Simulation summary

formula; case; method; remark; reactive adsorption energy from the gas (negative if exothermic) [eV]
SOCl2 on Ir(111) bearing a (2×2) quarter layer of O at fcc sites; coverage 0.98 per nm², reacted: split into SOCl (on Ir and O) and Cl (on Ir), 1 S-Cl bond opened; r²SCAN+rVV10; "not checked against measurements; other products may be lower"; -3.13